Simulation summary

Compound; Space group; Theory; net magnetic moment μ [μB/atom]
Cr3SnO8; Pmmm; DFT (PBE); 0.50